When MoWO6 (No. 99) (biaxial ε∥ = +2.25%, (001) plane) is calculated with PET-MAD-S 1.6 (machine-learned potential), the volume is 14.4 Å³ per atom.
When Ta5HfC3Si3 (No. 8) (biaxial ε∥ = -3%, (001) plane) is calculated with PET-MAD-S 1.6 (machine-learned potential), the volume is 13.6 Å³ per atom.